First-principles data

cubic ZrV4Mo [F-43m] by PBEsol → bulk modulus B0 189 GPa
rhombohedral SnGe4Se4Te [R3m] by PBEsol → bulk modulus B0 47 GPa
CuGeBiTe [R3m] by LDA → bulk modulus B0 56 GPa
tetragonal NiTa [P4/nmm] by HSE06 → bulk modulus B0 230 GPa
orthorhombic Ga3AlSbAs3 [Pmm2] by PBEsol → bulk modulus B0 64 GPa
Ti3NbPd8 [C2/m] by r2SCAN (remark: doubtful: this method may have relaxed the cell to another structure than the given one) → bulk modulus B0 182 GPa
orthorhombic La2HfN [Immm] by PBEsol → bulk modulus B0 48 GPa
Ta2RhCu [P4/mmm] by HSE06 → bulk modulus B0 209 GPa
orthorhombic Ca4NAsTe [Cmcm] by PBEsol → bulk modulus B0 54 GPa
monoclinic KRbLi2ZrTe4 [P2] by PBEsol → bulk modulus B0 14 GPa
Ba2MnZn2P2O2 [I4/mmm] by PET-OMat-S (machine-learned potential) → bulk modulus B0 59 GPa
CaLaPtCu [P3m1] by PBEsol → bulk modulus B0 66 GPa
tetragonal PbGe7 [I-42m] by GFN1-xTB (tight binding) → bulk modulus B0 65 GPa
orthorhombic Ga2AlAsSb2 [Imm2] by PBEsol → bulk modulus B0 58 GPa
tetragonal InSn3 [I4/mmm] by PBEsol → bulk modulus B0 53 GPa
Cd3Zn2SeS3Te [Cm] by SevenNet-l3i5 (machine-learned potential) → bulk modulus B0 52 GPa